According to r²SCAN+rVV10 with HSE06 band edges, a film of rhombohedral YOF(0001) on cubic BaS(100) has a valence band offset ΔEv (positive if lower in BaS) of -2.35 eV and a conduction band offset ΔEc (positive if lower in BaS) of 1.25 eV.

At the r²SCAN+rVV10 level, rock salt-structured BaO(110) with a Co(0001) overlayer shows an interface spacing of 1.53 Å.

At the r²SCAN+rVV10 level, antifluorite-structured Li2O(111) with a Ni(001) overlayer shows an interface spacing of 2.14 Å.

At the r²SCAN+rVV10 level, Fm-3m SrF2(110) on P4mm BaTiO3(110) shows a separation work of 0.91 J m-2, a minimum atom–atom distance between film and substrate of 2.40 Å and an interface dipole of -1.43 eV.

At the HSE06 + SOC level, MgSe1−xTex (x = 0.9375)/InSb, coherently strained to (110)-oriented InSb (remark: this method failed a lab check: barrier for electrons) shows a conduction band offset ΔEc (positive if lower in MgSe0.0625Te0.9375) of -1.172 eV.

At the DFT (r2SCAN) level, the Ni2Ge/β-Ga2O3(001) contact shows an interface energy of 1.76 J m-2.

At the DFT (r2SCAN) level, ZrCr2 on 3C-SiC(001) shows an interface energy of 1.78 J m-2.

According to DFT (r2SCAN), largely disordered OsZr on an a-HfO2 substrate, with 2 interfacial O atoms per nm² (remark: a learned potential made the glass) has a vacuum work function of the electrode cleaved from the insulator of 3.779 eV and a rigid work of separation of 4.409 J m-2.